r2SCAN on HSE06 geometries predicts that Ca on Al's site next to Mg on Al's site in wurtzite AlN (P63mc) (charge 0, spin 1, about Cs symmetry) (remark: the ground state is unsure) has a net spin on all the Al atoms of -0.01 electrons, a net spin on all the Ca atoms of 0.09 electrons, a net spin on all the Mg atoms of 0.00 electrons and a net spin on all the N atoms of 1.92 electrons.